Computed values

MACE-MPA-0 (machine-learned potential) gives LaKSiSe2S2 (P2_1) a min. optical phonon freq. at Γ (imag. as negative) of 52.95 cm-1.

PET-OMat-S (machine-learned potential) gives CoFeSi (P3m1) a min. optical phonon freq. at Γ (imag. as negative) of 175.2 cm-1.